First-principles data

Within PET-OMat-S (machine-learned potential), MgZn<sub>4</sub>S<sub>5</sub> (space group R3m) (biaxially strained by -1.5% in the (0001) plane) is found to have a strain energy per atom of 4.075 meV per atom and a ⟨σ<sub>∥</sub>⟩ (tension positive) of -2.138 GPa.